Calculations on a substitutional Ir impurity at the W site (Ir<sub>W</sub>) in BaWO<sub>4</sub> (C2/c) (1 in 4) with MS0 yield a calculated highest occupied to lowest unoccupied eigenvalue gap of 0.637 eV.
With DFT-PBEsol, we obtain for CdHgSeTe (P-4m2) a calculated highest occupied to lowest unoccupied eigenvalue gap of 0.000 eV.
With mBEEF, we obtain for neutral antisite Zr on the Bi sublattice (Zr<sub>Bi</sub>) (site 2 of 2) in CaBi<sub>2</sub>ZrO<sub>6</sub> (R3) (30-atom cell) a calculated highest occupied to lowest unoccupied eigenvalue gap of 1.244 eV.
Calculations on SnGe<sub>9</sub>Si<sub>6</sub> (R3m) with DFT-PBEsol yield a calculated highest occupied to lowest unoccupied eigenvalue gap of 0.120 eV.
Calculations on a substitutional Cu impurity at the Si site (Cu<sub>Si</sub>) in C40 WSi<sub>2</sub> (1 in 18) with WC yield a calculated highest occupied to lowest unoccupied eigenvalue gap of 0.000 eV.
Calculations on a neutral Ga vacancy (V<sub>Ga</sub>) (site 3 of 3) in In<sub>2</sub>Ga<sub>3</sub>Al<sub>2</sub>Sb<sub>7</sub> (Imm2) (28-atom cell) with vdW-DF2 yield a calculated highest occupied to lowest unoccupied eigenvalue gap of 0.000 eV.
With DFT-HSE06, we obtain for a neutral Ba vacancy in BaLaNiBiO6 (Cm) (40-atom cell) a calculated highest occupied to lowest unoccupied eigenvalue gap of 0.000 eV.
With DFT-r2SCAN, we obtain for ZnGa<sub>2</sub>GeO<sub>6</sub> (P-3m1) a calculated highest occupied to lowest unoccupied eigenvalue gap of 0.115 eV.
With r2SCAN+rVV10, we obtain for a substitutional Re impurity at the Bi site (Re<sub>Bi</sub>) in rhombohedral Bi<sub>2</sub>Se<sub>3</sub> (R-3m) (1 in 14) (remark: doubtful: the moment doesn't fit the electron count, so bands are partly filled on this k-mesh) a calculated highest occupied to lowest unoccupied eigenvalue gap of 0.000 eV.
With SOGGA11, we obtain for a substitutional Pb impurity at the Sb site (Pb<sub>Sb</sub>) (next to 2 Se and 4 Te) in Ge<sub>2</sub>Sb<sub>2</sub>SeTe<sub>4</sub> (Cm) (1 in 8) a calculated highest occupied to lowest unoccupied eigenvalue gap of 0.000 eV.
With DFT-r2SCAN, we obtain for P substituting for Te (site 3 of 3) in HfPt2Se3Te3 (Cm) (1 in 12) a calculated highest occupied to lowest unoccupied eigenvalue gap of 0.000 eV.
Calculations on a neutral N self-interstitial (N<sub>i</sub>) in carbon nitride imide (HC<sub>2</sub>N<sub>3</sub>) (48-atom cell) with optB86b-vdW yield a calculated highest occupied to lowest unoccupied eigenvalue gap of 0.512 eV.
With DFT-HSE06, we obtain for neutral antisite Te on the Se sublattice (Te<sub>Se</sub>) (site 4 of 4) in TiMo<sub>3</sub>Se<sub>4</sub>Te<sub>4</sub> (P3m1) (36-atom cell) a calculated highest occupied to lowest unoccupied eigenvalue gap of 0.029 eV.
With HISS, we obtain for MgVO<sub>3</sub> (Cmcm) a calculated highest occupied to lowest unoccupied eigenvalue gap of 5.393 eV and a largest single-site spin moment (m<sub>max</sub>) of 0.798 μ_B.
Calculations on F substituting for O in YAgPd6O8 (Pm-3) (1 in 16) with DFT (LDA) yield a calculated highest occupied to lowest unoccupied eigenvalue gap of 0.000 eV.
With SCAN0, we obtain for a neutral Si self-interstitial (Si<sub>i</sub>) in Na<sub>4</sub>BeAlSi<sub>4</sub>O<sub>12</sub>Cl (I-4) (46-atom cell) a calculated highest occupied to lowest unoccupied eigenvalue gap of 3.705 eV, a total spin magnetic moment of the cell of 2 μ_B and a largest single-site spin moment (m<sub>max</sub>) of 0.524 μ_B.
With HSE12s, we obtain for stannite Cu2CdSnS4 (I-42m) a calculated highest occupied to lowest unoccupied eigenvalue gap of 1.308 eV.
With DFT-HSE06, we obtain for a substitutional P impurity at the O site (P<sub>O</sub>) (site 2 of 4) in KB<sub>2</sub>TaO<sub>6</sub> (Pmn2<sub>1</sub>) (1 in 24) a calculated highest occupied to lowest unoccupied eigenvalue gap of 1.753 eV, a total spin magnetic moment of the cell of 1 μ_B and a largest single-site spin moment (m<sub>max</sub>) of 0.524 μ_B.
Calculations on a neutral P vacancy (V<sub>P</sub>) (site 2 of 3) in In<sub>7</sub>NP<sub>6</sub> (Imm2) (28-atom cell) with vdW-DF-C09 yield a calculated highest occupied to lowest unoccupied eigenvalue gap of 0.000 eV.
Calculations on a substitutional Zn impurity at the Pb site (Zn<sub>Pb</sub>) in pyrite-type PbO<sub>2</sub> (1 in 8) with DFT-PBEsol yield a calculated highest occupied to lowest unoccupied eigenvalue gap of 0.000 eV.
With mTASK, we obtain for a substitutional W impurity at the Zn site (W<sub>Zn</sub>) in chalcopyrite ZnSnAs<sub>2</sub> (1 in 8) a calculated highest occupied to lowest unoccupied eigenvalue gap of 0.000 eV.
With HISS, we obtain for Cd substituting for Li in LiCu3TiTe4 (P-43m) (1 in 4) a calculated highest occupied to lowest unoccupied eigenvalue gap of 0.765 eV, a total spin magnetic moment of the cell of 1 μ_B and a largest single-site spin moment (m<sub>max</sub>) of 0.367 μ_B.
Calculations on a neutral S vacancy (V<sub>S</sub>) in Ga<sub>2</sub>SSe<sub>2</sub> (Cm) (30-atom cell) with DD-r2SCANH yield a calculated highest occupied to lowest unoccupied eigenvalue gap of 0.821 eV.
With DFT-HSE06, we obtain for a neutral Mo vacancy (V<sub>Mo</sub>) in W<sub>2</sub>MoSe<sub>2</sub>Te<sub>4</sub> (P3m1) (36-atom cell) a calculated highest occupied to lowest unoccupied eigenvalue gap of 0.000 eV.
Calculations on In substituting for Ta in LaTaO4 (Cmc21) (1 in 4) with DD-r2SCANH yield a calculated highest occupied to lowest unoccupied eigenvalue gap of 2.982 eV, a total spin magnetic moment of the cell of 2 μ_B and a largest single-site spin moment (m<sub>max</sub>) of 0.857 μ_B.
With DFT-r2SCAN, we obtain for a substitutional C impurity at the Sb site (C<sub>Sb</sub>) in SbTeSe (C2/m) (1 in 12) a calculated highest occupied to lowest unoccupied eigenvalue gap of 0.000 eV.
Calculations on cubic strontium cobalt tantalum oxide Sr₂CoTaO₆ (Fm3̄m) with DFT-HSE06 (remark: doubtful: the cells may be in different spin or electronic states, so their differences needn't come from the stated change) yield a calculated highest occupied to lowest unoccupied eigenvalue gap of 3.971 eV.
Calculations on a substitutional Sn impurity at the P site (Sn<sub>P</sub>) (next to 1 Al and 3 In) in In<sub>3</sub>AlP<sub>2</sub>Sb<sub>2</sub> (Pm) (1 in 8) with mBEEF yield a calculated highest occupied to lowest unoccupied eigenvalue gap of 0.000 eV.
Calculations on a substitutional K impurity at the Sr site (K<sub>Sr</sub>) (site 1 of 2) in Sr<sub>2</sub>Ag<sub>2</sub>SeTeF<sub>2</sub> (P4mm) (1 in 8) with DFT-HSE06 yield a calculated highest occupied to lowest unoccupied eigenvalue gap of 0.000 eV.
Calculations on neutral antisite Hf on the Sr sublattice (Hf<sub>Sr</sub>) in Sr<sub>2</sub>HfTiO<sub>6</sub> (C2/m) (30-atom cell) with DD-r2SCANH yield a calculated highest occupied to lowest unoccupied eigenvalue gap of 0.000 eV, a total spin magnetic moment of the cell of 2 μ_B and a largest single-site spin moment (m<sub>max</sub>) of 0.734 μ_B.
Calculations on neutral antisite N on the C sublattice (N<sub>C</sub>) in KNiAu<sub>3</sub>C<sub>6</sub>N<sub>6</sub> (P312) (34-atom cell) with DFT-PBEsol yield a calculated highest occupied to lowest unoccupied eigenvalue gap of 0.356 eV.
With DD-RSH-CAM, we obtain for a neutral Ga vacancy (V<sub>Ga</sub>) (site 1 of 6) in InGa<sub>3</sub>N<sub>4</sub> (P3m1) (48-atom cell) a calculated highest occupied to lowest unoccupied eigenvalue gap of 0.674 eV, a total spin magnetic moment of the cell of 3 μ_B and a largest single-site spin moment (m<sub>max</sub>) of 0.652 μ_B.